According to B2GP-PLYP-D3(BJ)//ωB97X-D3(BJ), the gas-phase dissociative electron attachment e⁻ + MoCl3(NCMe) → MoCl3⁻ + MeCN (NCMe: acetonitrile) (remark: not checked against measurements) has an E_th (thermochemical, 0 K) of -1.58 eV.
At the ωB97M-V//ωB97X-D3(BJ) level, the gas-phase dissociative ionization e⁻ + SnCl2(thf) → SnCl2 + THF⁺ + 2 e⁻ (thf: tetrahydrofuran) (remark: not checked against measurements) shows an E_th (thermochemical, 0 K) of 10.12 eV.
According to PBE0-D3(BJ)//ωB97X-D3(BJ), the gas-phase dissociative ionization e⁻ + IrMe3 → IrMe2 + CH3⁺ + 2 e⁻ (remark: not checked against measurements) has an E_th (thermochemical, 0 K) of 12.65 eV.
At the CCSD(T)//ωB97X-D3(BJ) level, dissociative electron attachment to gas-phase CoCl2(NH2) forming NH2⁻ and CoCl2 (remark: not checked against measurements) shows an E_th (thermochemical, 0 K) of 0.71 eV.